Calculations on TaGeSi (P3212, no. 153) with optB88-vdW (remark: doubtful: it includes the strain energy of another functional's geometry) yield an E_f of -0.21 eV per atom. Calculations on ordered Ti0.5Zr0.5O2 (P21, no. 4) with DFT-LDA yield an E_f of -3.65 eV per atom. Experiment gives ZrTiO4 (Pbcn) a formation enthalpy of -2024.1 kJ/mol (298 K). With DFT (PBE), we obtain for InGaAl2N4 (P3m1) (remark: doubtful: it includes the strain energy of another functional's geometry) an E_f of -0.73 eV per atom. With vdW-DF-C09, we obtain for rutile hafnium oxide (P42/mnm, no. 136) (remark: doubtful: it includes the strain energy of another functional's geometry) an E_f of -3.75 eV per atom. Experiment gives HfO2 (phase not stated) a formation enthalpy of -1147.7 kJ/mol. With DFT (PBE), we obtain for InAgKCsCl6 (F-43m, no. 216) (remark: doubtful: it includes the strain energy of another functional's geometry) an E_f of -1.38 eV per atom. Calculations on SnPtS4 (P2/m) with PBE+D3(BJ) yield an E_f of -0.52 eV per atom. Calculations on NiCoSi4 (R-3m, no. 166) with WC (remark: doubtful: it includes the strain energy of another functional's geometry) yield an E_f of -0.50 eV per atom. With DFT (PBEsol), we obtain for AlInO3 (Cc, no. 9) (remark: doubtful: it includes the strain energy of another functional's geometry) an E_f of -2.14 eV per atom. Calculations on η2-AlCu (C2/m) with r2SCAN meta-GGA (remark: doubtful: it includes the strain energy of another functional's geometry) yield an E_f of -0.24 eV per atom. Measurements on it find a formation enthalpy of -39.9 kJ/mol (η2). With PET-OMat-S (machine-learned potential), we obtain for MoW2N3 (P3m1, no. 156) an E_f of -0.20 eV per atom. With PET-OMat-S (machine-learned potential), we obtain for CuCo (P-6m2, no. 187) an E_f of 0.15 eV per atom. With DFT (PBEsol), we obtain for SnMn2Ti (Ama2, no. 40) an E_f of -0.05 eV per atom. Calculations on ordered Ga0.5Al0.5Bi (P3m1, no. 156) with optB88-vdW yield an E_f of 0.00 eV per atom. With DFT (PBEsol), we obtain for PbCd3Cs4Br12 (Im-3m, no. 229) an E_f of -1.39 eV per atom. Calculations on RhCo2 (P-6m2) with DFT-LDA (remark: doubtful: it includes the strain energy of another functional's geometry) yield an E_f of 0.14 eV per atom. With PET-OMat-S (machine-learned potential), we obtain for Ni2CoFe4 (R-3m, no. 166) an E_f of 0.02 eV per atom.